DFT results

Calculations on Cs$_2$AgPdCl$_5$ [P4/mmm] with DFT-r2SCAN yield a volume of 30 Å³ per atom.
With r²SCAN, harmonic, we obtain for NaLuF4 [I41/amd] a lowest optical phonon at Γ (negative if imaginary) by r2SCAN of 22 cm⁻¹, a highest phonon at Γ without the LO shift by r2SCAN of 482 cm⁻¹, a lowest phonon among the waves that double the cell (negative if imaginary) by r2SCAN of 54 cm⁻¹, a most imaginary phonon (negative, or 0 if there is none) by r2SCAN of 0 cm⁻¹, a top of the phonon spectrum by r2SCAN of 482 cm⁻¹ and a mean phonon frequency by r2SCAN of 252 cm⁻¹.
Calculations on CaAuF5 [P-1] with DFT-r2SCAN yield a volume of 17 Å³ per atom.
With DFT-HSE06, we obtain for AuGeP [R3m] a calculated least direct gap of 1.85 eV.
Calculations on Ge1 Pd2 Tb1 [Pnma, no. 62] with DFT-PBE yield a volume of 19 Å³ per atom.
Calculations on NaBeH$_3$ [P2$_1$2$_1$2$_1$] with DFT-r2SCAN yield a volume of 10 Å³ per atom.
With an independent-particle absorption spectrum (r²SCAN+rVV10, shifted to HSE06's gap), we obtain for LuCuS$_2$ [Pnma] (gap: HSE06, wavelength: 589, thickness: 500) a Abbe number of 10.3.
Calculations on LiMn$_2$VO$_6$ [R3] with r²SCAN+U yield a formation energy of -2.1 eV per atom.
Calculations on CaMn$_4$O$_8$ [P-1] with r²SCAN+U yield a largest atomic moment of 3.34 μB, a magnetisation of 0.00 T and a lead of parallel spins over the best other order of -14 meV per magnetic atom.
Calculations on LuPtSn [F-43m] with DFT-PBEsol yield a volume of 23 Å³ per atom.
Calculations on Tm$_2$AgGe$_3$ [P6/mmm] with DFT-r2SCAN (remark: 4f levels left out) yield a calculated band gap of 0.0 eV.
Calculations on Cs2MgPb4 [Imm2] with DFT-PBE yield a density of 5.00 g/cm³, an energy above competing phases of 55 meV/atom and a cohesive energy of 2.24 eV/atom.
With PBEsol+DMFT at 600 K, paramagnetic, we obtain for CaPbMnO$_4$ [Aea2] (double counting: following, kelvin: 600) a paramagnet's gap by DMFT of 0.8 eV, a paramagnet's largest lasting local moment along one axis by DMFT of 2.9 μB and a largest instantaneous local moment along one axis by DMFT of 3.14 μB.
With DFT-r2SCAN, we obtain for HfPt$_5$P [P4/mmm] a magnetic moment of 0.0 μB per atom.
With DFT-r2SCAN, we obtain for Fe2P-type Pt$_2$Ge a formation energy of -0.4 eV per atom.
Calculations on Be$_2$Ga$_2$O$_5$ [C2/c] with DFT-r2SCAN yield a bulk modulus of 200 GPa.